Calculated properties

Calculations on a neutral vacant titanium site (site 3 of 3) in Ti₃Hf₂C₂N₃ (R3m) (40-atom cell, from the pure elements) with DFT (LDA) (remark: doubtful: it includes the strain energy of another functional's geometry) yield a ΔEf of 6.86 eV.